Computed values

r2SCAN shifted to the HSE06 gap gives Y₃Li₄SbSe₈ (space group R3̄m, #166) a calculated E_onset − Eg of 0.70 eV, a direct absorption onset at α = 10 μm⁻¹ of 2.94 eV, a direct contribution to the absorption coefficient at 589 nm of 0.00 per μm and a theoretical maximum power conversion efficiency of a 0.5 μm thick solar cell from direct absorption of 5.0 %. r2SCAN shifted to the HSE06 gap gives Pu₃PtK₂O₁₂ (space group P1, #1) a calculated E_onset − Eg of 0.14 eV, a direct absorption onset at α = 10 μm⁻¹ of 2.68 eV, a direct contribution to the absorption coefficient at 589 nm of 0.00 per μm and a theoretical maximum power conversion efficiency of a 0.5 μm thick solar cell from direct absorption of 16.0 %. r2SCAN shifted to the HSE06 gap gives La5Re2O12 (space group C2/m) a calculated E_onset − Eg of 0.11 eV, a direct absorption onset at α = 10 μm⁻¹ of 1.25 eV, a direct contribution to the absorption coefficient at 589 nm of 1.5 per μm and a theoretical maximum power conversion efficiency of a 0.5 μm thick solar cell from direct absorption of 16.4 %. r2SCAN+rVV10 shifted to the HSE06 gap gives InAgSeS (space group I2₁2₁2₁, #24) a calculated E_onset − Eg of 0.10 eV, a direct absorption onset at α = 10 μm⁻¹ of 2.61 eV, a direct contribution to the absorption coefficient at 589 nm of 6.8 per μm and a theoretical maximum power conversion efficiency of a 0.5 μm thick solar cell from direct absorption of 30.3 %. r2SCAN shifted to the HSE06 gap predicts that ReLi₄O₅ (space group P1̄, #2) has a calculated E_onset − Eg of 0.13 eV, a direct absorption onset at α = 10 μm⁻¹ of 1.91 eV, a direct contribution to the absorption coefficient at 589 nm of 12 per μm and a theoretical maximum power conversion efficiency of a 0.5 μm thick solar cell from direct absorption of 17.8 %. r2SCAN+rVV10 shifted to the HSE06 gap predicts that AgLaCaSe₃ (space group Cmcm, #63) has a calculated E_onset − Eg of 0.42 eV, a direct absorption onset at α = 10 μm⁻¹ of 3.23 eV, a direct contribution to the absorption coefficient at 589 nm of 0.00 per μm and a theoretical maximum power conversion efficiency of a 0.5 μm thick solar cell from direct absorption of 9.3 %. r2SCAN+rVV10 shifted to the HSE06 gap predicts that Cu₂Bi₅K₃S₁₀ (space group Pnnm, #58) has a calculated E_onset − Eg of 0.21 eV, a direct absorption onset at α = 10 μm⁻¹ of 2.92 eV, a direct contribution to the absorption coefficient at 589 nm of 0.65 per μm and a theoretical maximum power conversion efficiency of a 0.5 μm thick solar cell from direct absorption of 21.0 %. r2SCAN+U shifted to the HSE06 gap gives MnTi2O5 (space group C2/c) a calculated E_onset − Eg of 0.29 eV, a direct absorption onset at α = 10 μm⁻¹ of 3.10 eV, a direct contribution to the absorption coefficient at 589 nm of 0.00 per μm and a theoretical maximum power conversion efficiency of a 0.5 μm thick solar cell from direct absorption of 7.1 %. r2SCAN shifted to the HSE06 gap gives NpTlLiS₃ (space group Cmcm, #63) a calculated E_onset − Eg of 0.39 eV, a direct absorption onset at α = 10 μm⁻¹ of 3.42 eV, a direct contribution to the absorption coefficient at 589 nm of 0.00 per μm and a theoretical maximum power conversion efficiency of a 0.5 μm thick solar cell from direct absorption of 13.0 %. r2SCAN shifted to the HSE06 gap gives CuSi2P3 (space group Cc) a calculated E_onset − Eg of 0.90 eV, a direct absorption onset at α = 10 μm⁻¹ of 2.18 eV, a direct contribution to the absorption coefficient at 589 nm of 7.2 per μm and a theoretical maximum power conversion efficiency of a 0.5 μm thick solar cell from direct absorption of 13.3 %. r2SCAN+U+rVV10 shifted to the HSE06 gap predicts that NaWF6 (space group P-1) has a calculated E_onset − Eg of 1.54 eV, a direct absorption onset at α = 10 μm⁻¹ of 6.11 eV, a direct contribution to the absorption coefficient at 589 nm of 0.00 per μm and a theoretical maximum power conversion efficiency of a 0.5 μm thick solar cell from direct absorption of 1.7 %. r2SCAN shifted to the HSE06 gap predicts that Ag₂SrSiSeS₃ (space group P1, #1) has a calculated E_onset − Eg of 1.34 eV, a direct absorption onset at α = 10 μm⁻¹ of 3.47 eV, a direct contribution to the absorption coefficient at 589 nm of 0.080 per μm and a theoretical maximum power conversion efficiency of a 0.5 μm thick solar cell from direct absorption of 5.2 %. r2SCAN+rVV10 shifted to the HSE06 gap predicts that AgOF₂ (space group C2, #5) has a calculated E_onset − Eg of 0.03 eV, a direct absorption onset at α = 10 μm⁻¹ of 2.62 eV, a direct contribution to the absorption coefficient at 589 nm of 0.00 per μm and a theoretical maximum power conversion efficiency of a 0.5 μm thick solar cell from direct absorption of 11.6 %. r2SCAN+U shifted to the HSE06 gap gives WOF₃ (space group P2₁2₁2₁, #19) a calculated E_onset − Eg of 0.86 eV, a direct absorption onset at α = 10 μm⁻¹ of 2.61 eV, a direct contribution to the absorption coefficient at 589 nm of 0.66 per μm and a theoretical maximum power conversion efficiency of a 0.5 μm thick solar cell from direct absorption of 9.0 %. r2SCAN+rVV10 shifted to the HSE06 gap predicts that Tl₂TeI₂Cl₄ (space group I4/m, #87) has a calculated E_onset − Eg of 0.42 eV, a direct absorption onset at α = 10 μm⁻¹ of 2.81 eV, a direct contribution to the absorption coefficient at 589 nm of 0.00 per μm and a theoretical maximum power conversion efficiency of a 0.5 μm thick solar cell from direct absorption of 6.0 %. r2SCAN+rVV10 shifted to the HSE06 gap predicts that ZrCe₃Tl₃Se₈ (space group R3̄m, #166) has a calculated E_onset − Eg of 0.39 eV, a direct absorption onset at α = 10 μm⁻¹ of 3.12 eV, a direct contribution to the absorption coefficient at 589 nm of 0.80 per μm and a theoretical maximum power conversion efficiency of a 0.5 μm thick solar cell from direct absorption of 17.1 %. r2SCAN+rVV10 shifted to the HSE06 gap predicts that Ba₆AsSe₃S₂ (space group C2/m, #12) has a calculated E_onset − Eg of 0.05 eV, a direct absorption onset at α = 10 μm⁻¹ of 1.46 eV, a direct contribution to the absorption coefficient at 589 nm of 2.0 per μm and a theoretical maximum power conversion efficiency of a 0.5 μm thick solar cell from direct absorption of 21.1 %. r2SCAN shifted to the HSE06 gap gives ZrSc₃Na₃S₈ (space group R3̄m, #166) a calculated E_onset − Eg of 0.24 eV, a direct absorption onset at α = 10 μm⁻¹ of 3.30 eV, a direct contribution to the absorption coefficient at 589 nm of 0.00 per μm and a theoretical maximum power conversion efficiency of a 0.5 μm thick solar cell from direct absorption of 9.5 %. r2SCAN+rVV10 shifted to the HSE06 gap predicts that Na3PuBr7 (space group Cm) has a calculated E_onset − Eg of 0.14 eV, a direct absorption onset at α = 10 μm⁻¹ of 3.88 eV, a direct contribution to the absorption coefficient at 589 nm of 4.0 per μm and a theoretical maximum power conversion efficiency of a 0.5 μm thick solar cell from direct absorption of 23.3 %. r2SCAN+rVV10 shifted to the HSE06 gap gives RbTmMgTe3 (space group Cmcm) (remark: 4f levels left out) a calculated E_onset − Eg of 0.15 eV, a direct absorption onset at α = 10 μm⁻¹ of 3.15 eV, a direct contribution to the absorption coefficient at 589 nm of 0.00 per μm and a theoretical maximum power conversion efficiency of a 0.5 μm thick solar cell from direct absorption of 11.1 %. r2SCAN+rVV10 shifted to the HSE06 gap gives K4P21I (space group Cmcm) a calculated E_onset − Eg of 0.65 eV, a direct absorption onset at α = 10 μm⁻¹ of 3.22 eV, a direct contribution to the absorption coefficient at 589 nm of 0.13 per μm and a theoretical maximum power conversion efficiency of a 0.5 μm thick solar cell from direct absorption of 12.1 %. r2SCAN+rVV10 shifted to the HSE06 gap predicts that KLiAg2I4 (space group I222) has a calculated E_onset − Eg of 1.13 eV, a direct absorption onset at α = 10 μm⁻¹ of 3.91 eV, a direct contribution to the absorption coefficient at 589 nm of 0.00 per μm and a theoretical maximum power conversion efficiency of a 0.5 μm thick solar cell from direct absorption of 0.9 %. r2SCAN shifted to the HSE06 gap gives IrCsHF₆ (space group P1, #1) a calculated E_onset − Eg of 0.01 eV, a direct absorption onset at α = 10 μm⁻¹ of 5.16 eV, a direct contribution to the absorption coefficient at 589 nm of 0.00 per μm and a theoretical maximum power conversion efficiency of a 0.5 μm thick solar cell from direct absorption of 5.9 %. r2SCAN shifted to the HSE06 gap predicts that Li₂AgC₂O₆ (space group P1̄, #2) has a calculated E_onset − Eg of 0.11 eV, a direct absorption onset at α = 10 μm⁻¹ of 2.73 eV, a direct contribution to the absorption coefficient at 589 nm of 0.00 per μm and a theoretical maximum power conversion efficiency of a 0.5 μm thick solar cell from direct absorption of 14.4 %. r2SCAN shifted to the HSE06 gap gives InZnLaS₃ (space group Pnma, #62) a calculated E_onset − Eg of 0.40 eV, a direct absorption onset at α = 10 μm⁻¹ of 3.08 eV, a direct contribution to the absorption coefficient at 589 nm of 0.42 per μm and a theoretical maximum power conversion efficiency of a 0.5 μm thick solar cell from direct absorption of 17.1 %. r2SCAN+U+rVV10 shifted to the HSE06 gap predicts that MoCu₂KBr₈ (space group P1̄, #2) has a calculated E_onset − Eg of 0.05 eV, a direct absorption onset at α = 10 μm⁻¹ of 1.66 eV, a direct contribution to the absorption coefficient at 589 nm of 5.2 per μm and a theoretical maximum power conversion efficiency of a 0.5 μm thick solar cell from direct absorption of 31.6 %. r2SCAN+rVV10 shifted to the HSE06 gap predicts that HoPm₂Rb₃Te₆ (space group C2/m, #12) (remark: 4f levels left out) has a calculated E_onset − Eg of 0.83 eV, a direct absorption onset at α = 10 μm⁻¹ of 2.85 eV, a direct contribution to the absorption coefficient at 589 nm of 0.00 per μm and a theoretical maximum power conversion efficiency of a 0.5 μm thick solar cell from direct absorption of 5.3 %. r2SCAN+U+rVV10 shifted to the HSE06 gap predicts that W₂OF₈ (space group P2/c, #13) has a calculated E_onset − Eg of 0.01 eV, a direct absorption onset at α = 10 μm⁻¹ of 2.50 eV, a direct contribution to the absorption coefficient at 589 nm of 1.4 per μm and a theoretical maximum power conversion efficiency of a 0.5 μm thick solar cell from direct absorption of 16.3 %. r2SCAN+rVV10 shifted to the HSE06 gap gives Np₂KRb₃Se₆ (space group C2/m, #12) a calculated E_onset − Eg of 0.10 eV, a direct absorption onset at α = 10 μm⁻¹ of 2.44 eV, a direct contribution to the absorption coefficient at 589 nm of 1.2 per μm and a theoretical maximum power conversion efficiency of a 0.5 μm thick solar cell from direct absorption of 21.4 %. r2SCAN shifted to the HSE06 gap + SOC gives TlBiCu2Cl6 (space group R-3) a calculated E_onset − Eg of 0.07 eV, a direct absorption onset at α = 10 μm⁻¹ of 2.69 eV, a direct contribution to the absorption coefficient at 589 nm of 0.00 per μm and a theoretical maximum power conversion efficiency of a 0.5 μm thick solar cell from direct absorption of 11.3 %. r2SCAN+rVV10 shifted to the HSE06 gap gives Ag₂NaFrPo₂ (space group P3̄m1, #164) a calculated E_onset − Eg of 0.03 eV, a direct absorption onset at α = 10 μm⁻¹ of 1.66 eV, a direct contribution to the absorption coefficient at 589 nm of 16 per μm and a theoretical maximum power conversion efficiency of a 0.5 μm thick solar cell from direct absorption of 12.6 %. r2SCAN shifted to the HSE06 gap + SOC predicts that BiSr₄NTe (space group Cmcm, #63) has a calculated E_onset − Eg of 0.46 eV, a direct absorption onset at α = 10 μm⁻¹ of 2.29 eV, a direct contribution to the absorption coefficient at 589 nm of 8.3 per μm and a theoretical maximum power conversion efficiency of a 0.5 μm thick solar cell from direct absorption of 19.5 %.